Compound  Case  Functional  Remark  Result
amorphous Ga-Zn mixed oxide with a molar Ga-to-Zn ratio of 2:1  O atom (of a hydroxyl; neighbours Ga at 1.86 Å (which has 4 O), Zn at 1.93 Å (4 O); H at 1.001 Å; 1.0 Å from the defect) at interstitial H (charge +1; as a hydroxyl; nearest metals Zn at 2.3 Å, Ga at 2.4 Å, Zn at 2.6 Å, Zn at 2.8 Å and Ga at 3.1 Å), 1 eV broadening, energy scale calibrated to ZnO's measured peak  r²SCAN with half a core hole  not checked against measurements; a learned potential made the glass  σ$_{peak}$ (O K-edge absorption, 1st of 2 peaks) 1.45 Mb; O K-edge absorption cross section at the 2nd of 2 peaks 0.56 Mb
non-crystalline In–Ga–Zn oxide with [In]:[Ga]:[Zn] = 1:3:2  O atom (neighbours Ga at 1.85 Å (which has 4 O), Ga at 1.88 Å (4 O), Zn at 1.96 Å (4 O); 3.54 Å from the defect) at an O vacancy (charge 0; the missing O was bonded to 1 Ga and 3 Zn; nearest metals Zn at 1.2 Å, Ga at 1.4 Å, Zn at 3.0 Å, Zn at 3.2 Å and Ga at 3.2 Å), 1 eV broadening, energy scale calibrated to ZnO's measured peak  r²SCAN with half a core hole  not checked against measurements; a learned potential made the glass; includes a lasting rearrangement of the glass  σ$_{peak}$ (O K-edge absorption, 1st of 4 peaks) 1.16 Mb; O K-edge absorption cross section at the 2nd of 4 peaks 1.03 Mb; oxygen K-edge X-ray absorption cross section at peak 3 of 4 0.53 Mb; O K-edge absorption cross section at the 4th of 4 peaks 0.47 Mb
amorphous In-Zn mixed oxide with a molar In-to-Zn ratio of 5:1  O atom (neighbours In at 2.16 Å (which has 6 O), In at 2.16 Å (6 O), In at 2.18 Å (6 O)), defect-free, quenched sample 5, 1 eV broadening, energy scale calibrated to ZnO's measured peak  LAK with a full core hole on r²SCAN geometries  not checked against measurements; a learned potential made the glass  σ$_{peak}$ (O K-edge absorption, 1st of 2 peaks) 0.92 Mb; O K-edge absorption cross section at the 2nd of 2 peaks 0.71 Mb
non-crystalline In–Ga–Zn oxide with [In]:[Ga]:[Zn] = 1:4:1  O atom (neighbours Ga at 1.86 Å (which has 5 O), Ga at 1.87 Å (5 O), Ga at 1.94 Å (5 O); 2.64 Å from the defect) at an O vacancy (charge 0; the missing O was bonded to 1 In, 1 Ga and 1 Zn; nearest metals In at 2.3 Å, Zn at 2.3 Å, Ga at 2.6 Å, Ga at 2.6 Å and Zn at 3.2 Å), 1 eV broadening, energy scale calibrated to ZnO's measured peak  r²SCAN with half a core hole  not checked against measurements; a learned potential made the glass; it may ionize in a larger cell; includes a lasting rearrangement of the glass  σ$_{peak}$ (O K-edge absorption, 1st of 3 peaks) 1.17 Mb; O K-edge absorption cross section at the 2nd of 3 peaks 0.64 Mb; oxygen K-edge X-ray absorption cross section at peak 3 of 3 1.29 Mb
amorphous In-Ga oxide (In:Ga = 1:5)  O atom (neighbours Ga at 1.82 Å (which has 4 O), Ga at 1.89 Å (5 O), Ga at 2.04 Å (5 O)), defect-free, quenched sample 3, rearranged to a lower form, 1 eV broadening, energy scale calibrated to ZnO's measured peak  r²SCAN with a full core hole  not checked against measurements; a learned potential made the glass  σ$_{peak}$ (O K-edge absorption, 1st of 3 peaks) 1.35 Mb; O K-edge absorption cross section at the 2nd of 3 peaks 0.73 Mb; oxygen K-edge X-ray absorption cross section at peak 3 of 3 0.68 Mb
non-crystalline In–Ga–Zn oxide with [In]:[Ga]:[Zn] = 5:1:6  O atom (neighbours Zn at 1.95 Å (which has 4 O), Zn at 1.98 Å (4 O), In at 2.13 Å (5 O), Zn at 2.21 Å (4 O); 2.35 Å from the defect) at an O vacancy (charge +2; the missing O was bonded to 2 In and 2 Zn; nearest metals In at 2.2 Å, Zn at 2.5 Å, Zn at 2.5 Å, Zn at 2.9 Å and Zn at 3.2 Å), 1 eV broadening, energy scale calibrated to ZnO's measured peak  r²SCAN with a full core hole  not checked against measurements; a learned potential made the glass; includes a lasting rearrangement of the glass  σ$_{peak}$ (O K-edge absorption, 1st of 2 peaks) 1.44 Mb; O K-edge absorption cross section at the 2nd of 2 peaks 0.49 Mb
low-density a-InGaZnO$_4$ (ρ = 5.24 g/cm³)  mean spectrum of 8 random O atoms, defect-free, quenched sample 7, 1 eV broadening, energy scale calibrated to ZnO's measured peak  r²SCAN with half a core hole  not checked against measurements; a learned potential made the glass  σ$_{peak}$ of the O K-edge absorption (single peak) 1.07 Mb
amorphous In-Zn mixed oxide with a molar In-to-Zn ratio of 1:5  O atom (neighbours Zn at 1.86 Å (which has 3 O), Zn at 1.95 Å (4 O), Zn at 2.14 Å (4 O), In at 2.17 Å (5 O); 2.46 Å from the defect) at an O vacancy (charge +2; the missing O was bonded to 1 In and 3 Zn; nearest metals Zn at 2.0 Å, Zn at 2.2 Å, Zn at 2.5 Å, In at 2.6 Å and In at 3.3 Å), 1 eV broadening, energy scale calibrated to ZnO's measured peak  r²SCAN with a full core hole  not checked against measurements; a learned potential made the glass  σ$_{peak}$ (O K-edge absorption, 1st of 3 peaks) 0.77 Mb; O K-edge absorption cross section at the 2nd of 3 peaks 0.88 Mb; oxygen K-edge X-ray absorption cross section at peak 3 of 3 0.89 Mb
non-crystalline In–Ga–Zn oxide with [In]:[Ga]:[Zn] = 3:1:2  O atom (neighbours Zn at 1.98 Å (which has 4 O), Zn at 2.08 Å (4 O), In at 2.14 Å (6 O), In at 2.16 Å (6 O)), defect-free, quenched sample 6, 1 eV broadening, energy scale calibrated to ZnO's measured peak  r²SCAN with a full core hole  not checked against measurements; a learned potential made the glass  σ$_{peak}$ (O K-edge absorption, 1st of 3 peaks) 0.89 Mb; O K-edge absorption cross section at the 2nd of 3 peaks 0.95 Mb; oxygen K-edge X-ray absorption cross section at peak 3 of 3 0.81 Mb
non-crystalline In–Ga–Zn oxide with [In]:[Ga]:[Zn] = 1:2:1  O atom (neighbours Ga at 1.85 Å (which has 4 O), Ga at 1.90 Å (5 O), Ga at 2.05 Å (5 O)), defect-free, quenched sample 8, 1 eV broadening, energy scale calibrated to ZnO's measured peak  r²SCAN with half a core hole  not checked against measurements; a learned potential made the glass  σ$_{peak}$ (O K-edge absorption, 1st of 3 peaks) 1.20 Mb; O K-edge absorption cross section at the 2nd of 3 peaks 0.88 Mb; oxygen K-edge X-ray absorption cross section at peak 3 of 3 0.56 Mb
amorphous In-Zn mixed oxide with a molar In-to-Zn ratio of 1:1  O atom (neighbours Zn at 1.92 Å (which has 4 O), In at 2.10 Å (5 O), In at 2.25 Å (7 O)), defect-free, quenched sample 7, 1 eV broadening, energy scale calibrated to ZnO's measured peak  r²SCAN with half a core hole  not checked against measurements; a learned potential made the glass  σ$_{peak}$ (O K-edge absorption, 1st of 4 peaks) 1.13 Mb; O K-edge absorption cross section at the 2nd of 4 peaks 0.73 Mb; oxygen K-edge X-ray absorption cross section at peak 3 of 4 0.70 Mb; O K-edge absorption cross section at the 4th of 4 peaks 0.53 Mb
amorphous Ga-Zn oxide (Ga:Zn = 1:5)  O atom (neighbours Zn at 1.93 Å (which has 4 O), Zn at 1.96 Å (4 O), Zn at 2.06 Å (5 O), Zn at 2.07 Å (5 O)), defect-free, quenched sample 2, 1 eV broadening, energy scale calibrated to ZnO's measured peak  LAK with a full core hole on r²SCAN geometries  not checked against measurements; a learned potential made the glass  σ$_{peak}$ (O K-edge absorption, 1st of 4 peaks) 0.82 Mb; O K-edge absorption cross section at the 2nd of 4 peaks 0.84 Mb; oxygen K-edge X-ray absorption cross section at peak 3 of 4 0.51 Mb; O K-edge absorption cross section at the 4th of 4 peaks 0.67 Mb
amorphous Ga-Zn oxide (Ga:Zn = 1:1)  O atom (neighbours Ga at 1.83 Å (which has 4 O), Ga at 1.88 Å (4 O), Zn at 1.97 Å (5 O)), defect-free, quenched sample 7, 1 eV broadening, energy scale calibrated to ZnO's measured peak  r²SCAN with a full core hole  not checked against measurements; a learned potential made the glass  σ$_{peak}$ (O K-edge absorption, 1st of 3 peaks) 1.33 Mb; O K-edge absorption cross section at the 2nd of 3 peaks 0.94 Mb; oxygen K-edge X-ray absorption cross section at peak 3 of 3 0.48 Mb
amorphous Ga$_2$O$_3$  O atom (neighbours Ga at 1.81 Å (which has 4 O), Ga at 1.89 Å (5 O), Ga at 1.94 Å (5 O)), defect-free, quenched sample 5, 1 eV broadening, energy scale calibrated to ZnO's measured peak  r²SCAN with half a core hole  not checked against measurements; a learned potential made the glass  σ$_{peak}$ (O K-edge absorption, 1st of 4 peaks) 0.89 Mb; O K-edge absorption cross section at the 2nd of 4 peaks 0.91 Mb; oxygen K-edge X-ray absorption cross section at peak 3 of 4 0.86 Mb; O K-edge absorption cross section at the 4th of 4 peaks 0.55 Mb
non-crystalline In–Ga–Zn oxide with [In]:[Ga]:[Zn] = 3:2:1  O atom (neighbours Ga at 2.01 Å (which has 5 O), In at 2.12 Å (5 O), In at 2.12 Å (5 O), Zn at 2.15 Å (5 O)), defect-free, quenched sample 1, 1 eV broadening, energy scale calibrated to ZnO's measured peak  r²SCAN with half a core hole  not checked against measurements; a learned potential made the glass  σ$_{peak}$ (O K-edge absorption, 1st of 3 peaks) 1.09 Mb; O K-edge absorption cross section at the 2nd of 3 peaks 0.91 Mb; oxygen K-edge X-ray absorption cross section at peak 3 of 3 0.82 Mb
amorphous In-Ga-Zn oxide (In:Ga:Zn = 5:1:3)  O atom (neighbours Zn at 1.98 Å (which has 4 O), In at 2.10 Å (5 O), In at 2.26 Å (5 O), In at 2.28 Å (5 O)), defect-free, quenched sample 5, 1 eV broadening, energy scale calibrated to ZnO's measured peak  r²SCAN with half a core hole  not checked against measurements; a learned potential made the glass  σ$_{peak}$ (O K-edge absorption, 1st of 2 peaks) 1.26 Mb; O K-edge absorption cross section at the 2nd of 2 peaks 0.85 Mb